Computed values

[G0W0 from r2SCAN] CaBiO2Cl (P21/m): calculated band gap by G0W0 = 5.33 eV